Crystal; System; Functional; Remark; Result
silicon (amorphous, hydrogenated, 10 at.% H, cell formula H12Si108); reaction Si-H + H2O → Si-OH + H2 of one molecule with one Si-H bond, at one 1.49 Å bond picked as typical, with the attacked Si bonded to H at 1.49, H at 1.49, Si at 2.30 and Si at 2.30 Å, and the leaving H to 1 Si; transition-state theory on r²SCAN+rVV10; "not checked against measurements; a learned potential made the glass; some cells of the glass have a lower form; no tunnelling or back reaction"; "decadic logarithm of the rate in s⁻¹, normalised per bond, with the dissolved molecules in equilibrium with 1 bar of gas at 400 °C -6.8; decadic logarithm of the rate in s⁻¹, normalised per bond, with the dissolved molecules in equilibrium with 1 bar of gas at 900 °C -1.6"
CaMgSi2O6 in non-crystalline form; reaction Mg-O + H2O → Mg-OH + H-O of one molecule with one Mg-O bond, at one 1.97 Å bond picked as typical, with the attacked Mg bonded to 6 O, and the leaving O to 1 Si, 1 Mg and 1 Ca at angles of 101° and 129° to the bond; transition-state theory on r²SCAN+rVV10; "not checked against measurements; a learned potential made the glass; other bonds change too; may be several orders of magnitude too high; the search is unsure in glasses with a metal; the attacked bond doesn't fully break; no tunnelling or back reaction"; decadic logarithm of the rate in s⁻¹, normalised per bond, with the dissolved molecules in equilibrium with 1 bar of gas at 25 °C -9.0
Si32P4O74 model of phosphosilicate glass with one phosphorus atom per eight silicon atoms; reaction P-O + HF → P-F + H-O of one molecule with one P-O bond, local geometry of one site selected for a low transition state: P–O 1.58 Å, P–O–P 132°, 4 O nearest neighbours at the attacked P, 2 P at the leaving O; transition-state theory on r²SCAN+rVV10; "not checked against measurements; the glass is a bond-switching model; other bonds change too; may be several orders of magnitude too high; the highest of 3 saddles; the H passes by way of another atom; rough, as the saddle's unstable mode wasn't resolved; a higher saddle may lie on the way; no tunnelling or back reaction"; decadic logarithm of the rate in s⁻¹, normalised per bond, with the dissolved molecules in equilibrium with 1 bar of gas at 25 °C -1.0